YFe5B2 [Immm] was studied in r²SCAN, where its shear elastic modulus equals 102 GPa and its Young's modulus (Y) equals 256 GPa.